DFT-r2SCAN gives the Y-Pd-Bi compound YPd₉Bi₂ (P4/mmm, no. 123) an intraband plasma frequency of 2.86 eV, a root-mean-square Fermi velocity of 3.74 ×10⁵ m/s, an interconnect figure of merit ρλ of 25.1 ×10⁻¹⁶ Ω m², a minimum plasma frequency of 2.16 eV, a maximum plasma energy ħω_p of 3.15 eV and an electrical resistivity times electron mean free path (ρ·λ) for transport along the best axis of 20.4 ×10⁻¹⁶ Ω m².
DFT-r2SCAN predicts that the Hf-Au-Zn compound Hf₂AuZn₁₆ (R3m, no. 160) has an intraband plasma frequency of 3.97 eV, a root-mean-square Fermi velocity of 6.49 ×10⁵ m/s, an interconnect figure of merit ρλ of 21.1 ×10⁻¹⁶ Ω m², a minimum plasma frequency of 3.95 eV, a maximum plasma energy ħω_p of 4.02 eV and an electrical resistivity times electron mean free path (ρ·λ) for transport along the best axis of 20.9 ×10⁻¹⁶ Ω m².
DFT-r2SCAN predicts that Ti2NbPt3 (Imma) has an intraband plasma frequency of 4.78 eV, a root-mean-square Fermi velocity of 4.52 ×10⁵ m/s, an interconnect figure of merit ρλ of 10.7 ×10⁻¹⁶ Ω m², a minimum plasma frequency of 4.08 eV, a maximum plasma energy ħω_p of 5.59 eV and an electrical resistivity times electron mean free path (ρ·λ) for transport along the best axis of 8.12 ×10⁻¹⁶ Ω m².
r2SCAN+rVV10 predicts that calcium hafnium selenide (CaHf₄Se₈) (R3̄m, no. 166) has an intraband plasma frequency of 3.16 eV, a root-mean-square Fermi velocity of 5.58 ×10⁵ m/s, an interconnect figure of merit ρλ of 28.2 ×10⁻¹⁶ Ω m², a minimum plasma frequency of 1.41 eV, a maximum plasma energy ħω_p of 3.74 eV and an electrical resistivity times electron mean free path (ρ·λ) for transport along the best axis of 20.3 ×10⁻¹⁶ Ω m².
DFT-r2SCAN predicts that the Zr-Mn-Al compound ZrMn₄Al (F4̄3m, no. 216) has an intraband plasma frequency of 2.04 eV, a root-mean-square Fermi velocity of 1.85 ×10⁵ m/s and an interconnect figure of merit ρλ of 24.2 ×10⁻¹⁶ Ω m².
DFT-r2SCAN gives the Ni-Pd-Pt compound NiPd₂Pt (P4mm, no. 99) an intraband plasma frequency of 6.60 eV, a root-mean-square Fermi velocity of 5.77 ×10⁵ m/s, an interconnect figure of merit ρλ of 7.45 ×10⁻¹⁶ Ω m², a minimum plasma frequency of 5.87 eV, a maximum plasma energy ħω_p of 6.94 eV and an electrical resistivity times electron mean free path (ρ·λ) for transport along the best axis of 6.69 ×10⁻¹⁶ Ω m².
DFT-r2SCAN predicts that the Ba-Mg-Au-Sn compound BaMg₂Au₂Sn₂ (R3̄m, no. 166) has an intraband plasma frequency of 4.07 eV, a root-mean-square Fermi velocity of 7.76 ×10⁵ m/s, an interconnect figure of merit ρλ of 23.8 ×10⁻¹⁶ Ω m², a minimum plasma frequency of 3.12 eV, a maximum plasma energy ħω_p of 4.47 eV and an electrical resistivity times electron mean free path (ρ·λ) for transport along the best axis of 19.9 ×10⁻¹⁶ Ω m².
DFT-r2SCAN predicts that the Mg-Pt-Au compound Mg₆Pt₂Au (P3̄m1, no. 164) has an intraband plasma frequency of 5.82 eV, a root-mean-square Fermi velocity of 8.51 ×10⁵ m/s, an interconnect figure of merit ρλ of 13.1 ×10⁻¹⁶ Ω m², a minimum plasma frequency of 4.47 eV, a maximum plasma energy ħω_p of 6.39 eV and an electrical resistivity times electron mean free path (ρ·λ) for transport along the best axis of 11.3 ×10⁻¹⁶ Ω m².
DFT-r2SCAN predicts that the Ho-Pt compound Ho₂Pt (Pnma, no. 62) has an intraband plasma frequency of 2.65 eV, a root-mean-square Fermi velocity of 2.73 ×10⁵ m/s, an interconnect figure of merit ρλ of 20.5 ×10⁻¹⁶ Ω m², a minimum plasma frequency of 1.94 eV, a maximum plasma energy ħω_p of 3.20 eV and an electrical resistivity times electron mean free path (ρ·λ) for transport along the best axis of 14.1 ×10⁻¹⁶ Ω m².
DFT-r2SCAN predicts that the Zr-Fe-Pb compound Zr₅FePb₃ (P6₃/mcm, no. 193) has an intraband plasma frequency of 2.75 eV, a root-mean-square Fermi velocity of 3.18 ×10⁵ m/s, an interconnect figure of merit ρλ of 22.6 ×10⁻¹⁶ Ω m², a minimum plasma frequency of 1.80 eV, a maximum plasma energy ħω_p of 4.03 eV and an electrical resistivity times electron mean free path (ρ·λ) for transport along the best axis of 11.4 ×10⁻¹⁶ Ω m².
DFT-r2SCAN gives the Fe-Rh compound Fe₂Rh (P3̄m1, no. 164) an intraband plasma frequency of 4.65 eV, a root-mean-square Fermi velocity of 7.23 ×10⁵ m/s, an interconnect figure of merit ρλ of 19.5 ×10⁻¹⁶ Ω m², a minimum plasma frequency of 4.52 eV, a maximum plasma energy ħω_p of 4.89 eV and an electrical resistivity times electron mean free path (ρ·λ) for transport along the best axis of 17.0 ×10⁻¹⁶ Ω m².
DFT-r2SCAN gives Au4GeBi2 (P21/m) an intraband plasma frequency of 3.98 eV, a root-mean-square Fermi velocity of 6.22 ×10⁵ m/s, an interconnect figure of merit ρλ of 20.7 ×10⁻¹⁶ Ω m², a minimum plasma frequency of 3.58 eV, a maximum plasma energy ħω_p of 4.25 eV and an electrical resistivity times electron mean free path (ρ·λ) for transport along the best axis of 18.8 ×10⁻¹⁶ Ω m².
DFT-r2SCAN predicts that C49 TiSi₂ (Cmcm, no. 63) has an intraband plasma frequency of 3.28 eV, a root-mean-square Fermi velocity of 4.83 ×10⁵ m/s, an interconnect figure of merit ρλ of 23.0 ×10⁻¹⁶ Ω m², a minimum plasma frequency of 2.30 eV, a maximum plasma energy ħω_p of 3.77 eV and an electrical resistivity times electron mean free path (ρ·λ) for transport along the best axis of 18.2 ×10⁻¹⁶ Ω m². In the lab, TiSi2 (Fddd) shows a plasma energy of 4.2 eV (optical).
DFT-r2SCAN gives NiRhCu2 (P4mm) an intraband plasma frequency of 5.68 eV, a root-mean-square Fermi velocity of 5.07 ×10⁵ m/s, an interconnect figure of merit ρλ of 9.28 ×10⁻¹⁶ Ω m², a minimum plasma frequency of 5.40 eV, a maximum plasma energy ħω_p of 5.81 eV and an electrical resistivity times electron mean free path (ρ·λ) for transport along the best axis of 8.23 ×10⁻¹⁶ Ω m².
DFT-r2SCAN gives the Ba-Rh-Pd compound Ba₈RhPd₃ (C222, no. 21) an intraband plasma frequency of 1.82 eV, a root-mean-square Fermi velocity of 3.06 ×10⁵ m/s, an interconnect figure of merit ρλ of 49.0 ×10⁻¹⁶ Ω m², a minimum plasma frequency of 1.56 eV, a maximum plasma energy ħω_p of 2.01 eV and an electrical resistivity times electron mean free path (ρ·λ) for transport along the best axis of 39.5 ×10⁻¹⁶ Ω m².
DFT-r2SCAN predicts that niobium rhodium germanide (NbRh₅Ge) (P4/mmm, no. 123) has an intraband plasma frequency of 4.76 eV, a root-mean-square Fermi velocity of 4.93 ×10⁵ m/s, an interconnect figure of merit ρλ of 11.7 ×10⁻¹⁶ Ω m², a minimum plasma frequency of 4.59 eV, a maximum plasma energy ħω_p of 5.06 eV and an electrical resistivity times electron mean free path (ρ·λ) for transport along the best axis of 10.2 ×10⁻¹⁶ Ω m².
r2SCAN+rVV10 gives barium gold selenide (BaAuSe₂) (P4mm, no. 99) an intraband plasma frequency of 4.37 eV, a root-mean-square Fermi velocity of 10.9 ×10⁵ m/s, an interconnect figure of merit ρλ of 29.8 ×10⁻¹⁶ Ω m², a minimum plasma frequency of 0.26 eV, a maximum plasma energy ħω_p of 5.35 eV and an electrical resistivity times electron mean free path (ρ·λ) for transport along the best axis of 19.9 ×10⁻¹⁶ Ω m².
DFT-r2SCAN predicts that quaternary Heusler MnFeCoGa (F-43m) has an intraband plasma frequency of 2.13 eV, a root-mean-square Fermi velocity of 2.19 ×10⁵ m/s and an interconnect figure of merit ρλ of 24.6 ×10⁻¹⁶ Ω m².
DFT-r2SCAN predicts that the Ba-Ca-Ag compound Ba₃Ca₄Ag₄ (Immm, no. 71) has an intraband plasma frequency of 2.64 eV, a root-mean-square Fermi velocity of 3.34 ×10⁵ m/s, an interconnect figure of merit ρλ of 25.8 ×10⁻¹⁶ Ω m², a minimum plasma frequency of 2.48 eV, a maximum plasma energy ħω_p of 2.91 eV and an electrical resistivity times electron mean free path (ρ·λ) for transport along the best axis of 21.3 ×10⁻¹⁶ Ω m².
DFT-r2SCAN gives ZrTi2Pd4As4 (Pm) an intraband plasma frequency of 0.88 eV, a root-mean-square Fermi velocity of 1.87 ×10⁵ m/s, an interconnect figure of merit ρλ of 127 ×10⁻¹⁶ Ω m², a minimum plasma frequency of 0.66 eV, a maximum plasma energy ħω_p of 0.98 eV and an electrical resistivity times electron mean free path (ρ·λ) for transport along the best axis of 90.6 ×10⁻¹⁶ Ω m².
DFT-r2SCAN gives the Hf-Nb-Ga compound HfNb₂Ga₄ (I4/mmm, no. 139) an intraband plasma frequency of 2.71 eV, a root-mean-square Fermi velocity of 4.58 ×10⁵ m/s, an interconnect figure of merit ρλ of 33.0 ×10⁻¹⁶ Ω m², a minimum plasma frequency of 2.67 eV, a maximum plasma energy ħω_p of 2.73 eV and an electrical resistivity times electron mean free path (ρ·λ) for transport along the best axis of 32.5 ×10⁻¹⁶ Ω m².
DFT-r2SCAN predicts that zirconium niobium silicide (ZrNb₂Si) (Cmcm, no. 63) has an intraband plasma frequency of 3.06 eV, a root-mean-square Fermi velocity of 2.95 ×10⁵ m/s, an interconnect figure of merit ρλ of 17.0 ×10⁻¹⁶ Ω m², a minimum plasma frequency of 2.61 eV, a maximum plasma energy ħω_p of 3.29 eV and an electrical resistivity times electron mean free path (ρ·λ) for transport along the best axis of 14.5 ×10⁻¹⁶ Ω m².
DFT-r2SCAN gives the Ac-Pt-Zn compound Ac₂PtZn₃ (Pmm2, no. 25) an intraband plasma frequency of 3.66 eV, a root-mean-square Fermi velocity of 4.39 ×10⁵ m/s, an interconnect figure of merit ρλ of 18.1 ×10⁻¹⁶ Ω m², a minimum plasma frequency of 3.16 eV, a maximum plasma energy ħω_p of 4.00 eV and an electrical resistivity times electron mean free path (ρ·λ) for transport along the best axis of 14.7 ×10⁻¹⁶ Ω m².
DFT-r2SCAN predicts that the Zr-Nb-Rh compound Zr₆NbRh₂ (C2/m, no. 12) has an intraband plasma frequency of 2.88 eV, a root-mean-square Fermi velocity of 2.87 ×10⁵ m/s, an interconnect figure of merit ρλ of 18.4 ×10⁻¹⁶ Ω m², a minimum plasma frequency of 2.65 eV, a maximum plasma energy ħω_p of 3.03 eV and an electrical resistivity times electron mean free path (ρ·λ) for transport along the best axis of 17.0 ×10⁻¹⁶ Ω m².